DFT results

HfZr2N4 (Imma) by GGA-PBEsol → density 7.470 g/cm³, mean distance to the nearest neighbour 2.117 Å, lattice constant a 6.383 Å, lattice constant b 6.416 Å, lattice constant c 9.052 Å, mean distance from Hf to its 4 nearest neighbours 2.181 Å
rock-salt PbSe, (001) surface plane, 12.4 Å film by PET-MAD-S 1.6 (machine-learned potential) → surface energy 0.19 J/m2